Computed values

crystal; symmetry; case; method; remark; result
(101̄4) CoCl₂ with one additional CoCl₂ unit; -; reaction Co(NMe3)* + NMe3(g) → Co(NMe3)2* at the added Co atom (originally bonded to 4 Cl), 1.49 nm^2 surface supercell; r2SCAN+rVV10; not checked against measurements; reaction energy of the ligand's uptake -0.58 eV
Ge atom occupying an Ta site in amorphous TaB₂; -; averaged over sites; PBEsol on r2SCAN geometries; "not checked against measurements; a learned potential made the glass; some hops end in hardly any well; sites were chosen for an easy hop of the host's atom"; E_m into a neighbouring V_Ta 0.53 eV
β-Si₃N₄ (0001) facet functionalized with NH₂ at 6.0/nm² and NH at 6.0/nm²; -; "C atom (in a molecule with no bond to the surface; bonded to 3 H and C) of intact adsorbed Si(nPr)(OMe)3, at a coverage of 0.67/nm²"; r2SCAN+rVV10; -; "carbon–hydrogen bond length 1.09 Å; r(C-C) 1.52 Å; height h above the top non-H atom of the adsorbate-free slab 2.7 Å"
cation–anion codoped Pca2₁ Hf₀.₅Zr₀.₅O₂ (Al on 6.25% of cation sites, H on 3.12% of anion sites); -; no applied stress, one quasirandom Hf₁₅Zr₁₅Al₂O₆₂H₂ supercell, single-domain homogeneous reversal, Pbcm-mediated, O crossing from one side of the cation planes to the other; r2SCAN+rVV10; -; "V_TS per cation 32.24 Å³; calculated E_gap (at the transition state) 4.40 eV"
amorphous oxide of In and Ga in the atomic ratio 2:1; -; "O atom (bonded to 2 In and 1 Ga; 3.93 Å from the defect) at an O vacancy (charge +2; the missing O was bonded to 2 In and 1 Ga; nearest metals Ga at 2.1 Å, In at 2.3 Å, In at 2.4 Å, In at 3.4 Å and In at 3.6 Å)"; HSE06 on r2SCAN geometries; "such values missed their lab check; a learned potential made the glass"; nuclear quadrupole coupling constant C_Q of ¹⁷O 3.87 MHz
Mo₃Si (trimolybdenum silicide); Pm3̄n; vacancy-mediated beryllium diffusion, on the Mo sublattice, in a pair with one Mo vacancy; RPBE on r2SCAN geometries; "the same calculation in r2SCAN missed its lab check; an upper bound"; diffusion activation energy at constant vacancy concentration 1.27 eV
Mo(CO)₆ on clean AlN(101̄0); -; adsorbed without dissociation, 1.08/nm²; r2SCAN+rVV10; "not checked against measurements; a bond of the surface opens"; E_ads (negative for stable adsorption) -3.95 eV
diffusion of the pair of substitutional Cu and a vacancy on Ni sites along the Σ7 (321)[-111] symmetric tilt grain boundary in CsCl-type NiAl; -; -; r²SCAN; not checked against measurements; "energy barrier to migration along [1̄11] 2.13 eV; energy barrier to migration along [14̄5] 2.21 eV; minimum migration barrier over directions, relative to the bulk value -0.69 eV; migration barrier in the easiest direction minus the bulk's, plus the segregation energy -1.06 eV"